Simulation summary

| Formula | Space group | System | Method | Result |
|---|---|---|---|---|
| trigonal Ca$_2$Cl$_9$Cs$_3$Pu | P$\bar{3}$m1 | - | r2SCAN+U | electrons per atom (filled shells, Cs 5p) 6.0; band centre from the valence band top (filled shells, Cs 5p) -10.91 eV; electrons per atom (filled shells, Pu 6d) 1.0; band centre from the valence band top (filled shells, Pu 6d) -6.18 eV; electrons per atom (filled shells, Pu 5f) 6.0; band centre from the valence band top (filled shells, Pu 5f) -0.35 eV |
| rhombohedral Br$_6$GaNaPb$_2$ | R3 | - | r2SCAN shifted to the HSE06 gap + SOC | refractive index at 589 nm (across c) 2.36; refractive index at 589 nm (along c) 2.34 |
| C14 TaCo2 | P63/mmc | - | r²SCAN | states at the Fermi level 1.11 per eV per atom |
| LiEu2RhN2 | Pmmm | - | r²SCAN | nearest neighbours (Rh–N) 1.87 Å; nearest neighbours (Li–N) 1.98 Å; nearest neighbours (Eu–N) 2.54 Å |
| monoclinic LiO$_8$W$_2$Yb | P2/c | - | r²SCAN | electrons per atom (filled shells, O 2p) 4.8; band centre from the valence band top (filled shells, O 2p) -2.39 eV |
| tetragonal La$_2$Pt$_3$Si$_4$Zr | P$\bar{4}$m2 | - | r²SCAN | unscreened plasma energy of free electrons 3.19 eV; least unscreened plasma energy over polarisations 1.29 eV; lowest plasmon 15.85 eV; sunlight absorbed by an opaque piece 47 %; daylight through a 10 nm film 25 %; width of hyperbolic range 0.00 eV |
| cubic IrRuTi$_2$ | Fm$\bar{3}$m | - | r²SCAN | hydrostatic bulk modulus 231 GPa |
| tetragonal Br$_2$Cl$_4$HfRb$_2$ | I4/mmm | - | r2SCAN+rVV10 | energy of formation -2.19 eV per atom |
| orthorhombic CRhTi$_3$ | Cmcm | - | r²SCAN | states at the Fermi level per eV per atom of its element (Ti 3d) 1.30; states at the Fermi level per eV per atom of its element (Rh 4d) 0.37; states at the Fermi level per eV per atom of its element (C 2p) 0.11 |
| monoclinic Mn$_2$NbO$_7$P | Cm | - | HSE06 | computed band gap 4.02 eV |
| trigonal HMgPRa | P3m1 | - | r²SCAN | mean electron mass 0.43 electron masses |
| cubic Ba$_2$CoO$_6$Pa | Fm$\bar{3}$m | - | r2SCAN+U | computed least direct gap 3.04 eV; computed band gap with spin-orbit coupling 2.95 eV; computed least direct gap with spin-orbit coupling 3.01 eV |
| cubic osmium diselenide (OsSe$_2$) | Pa$\bar{3}$ | 189Os Mössbauer spectrum | r²SCAN | isomer shift against a source of ¹⁸⁹Ir (Os) 1.13 mm/s |
| monoclinic C$_7$H$_7$ClCoN$_2$O$_4$ | C2/c | - | HSE06 | computed least direct gap 4.41 eV |
| monoclinic Li$_3$Mg$_2$O$_6$Ru | C2/m | - | r²SCAN | net moment 0.00 μB per atom |
| CaV2O5 | Pmmn | - | r2SCAN+U | bulk modulus 80 GPa |
| tetragonal Ge$_2$Ni$_2$Th | I4/mmm | - | HSE06 | computed band gap 0.00 eV |
| tetragonal Br$_5$Cs$_4$Tl | I4 | - | r2SCAN+rVV10 | elastic constant (C11) 31.3 GPa; elastic constant (C12) 8.1 GPa; elastic constant (C13) 4.0 GPa; elastic constant (C33) 32.1 GPa; elastic constant (C44) 2.0 GPa; elastic constant (C66) 7.5 GPa |
| monoclinic CaGaMgPt | C2/m | - | r²SCAN | interband ε2 (0.5 eV) 63; interband ε2 (0.75 eV) 50; interband ε2 (1 eV) 33; interband ε2 (1.25 eV) 25; interband ε2 (1.5 eV) 21; interband ε2 (2 eV) 12 |
| orthorhombic ordered Ta$_{0.25}$Nb$_{0.75}$Mo | Pmmm | - | r²SCAN | mean Bader charge (Ta) 0.52 e; mean Bader charge (Nb) 0.58 e; mean Bader charge (Mo) -0.57 e |
| ZnGa2Bi2 | P4/mbm | - | r²SCAN | mean Bader charge (Zn) -0.04 e; mean Bader charge (Ga) 0.03 e; mean Bader charge (Bi) -0.02 e |
| orthorhombic La$_5$P$_4$Te | Immm | - | r2SCAN+rVV10 | states at the Fermi level per eV per atom of its element (La 5d) 0.35; states at the Fermi level per eV per atom of its element (La 4f) 0.039; states at the Fermi level per eV per atom of its element (P 3p) 0.053; states at the Fermi level per eV per atom of its element (Te 5s) 0.001; states at the Fermi level per eV per atom of its element (Te 5p) 0.037 |
| tetragonal AsCa$_2$Cl$_3$Eu | P4/mmm | - | r2SCAN+rVV10 | quadrupole coupling size (Eu) 409 MHz; highest NQR line (Eu) 123 MHz; field gradient Vzz (As) -3.04 ×10²¹ V/m²; field gradient's asymmetry (As) 0.00; quadrupole coupling size (As) 22.9 MHz; highest NQR line (As) 11.4 MHz |
| tetragonal MoNbRhTi | P4mm | - | r²SCAN | absorption of a small sphere in water (400 to 700 nm) 10 μm²/μm³; absorption of a small sphere in water (700 to 1350 nm) 2.7 μm²/μm³ |